First-principles data

CoPtCu6 (space group P-6m2); r2SCAN+rVV10; density of states within about 0.2 eV of the Fermi energy 0.506 states/eV per atom; spin polarisation near the Fermi level -38.08 %; maximum atom-resolved spin moment 1.940 Bohr magnetons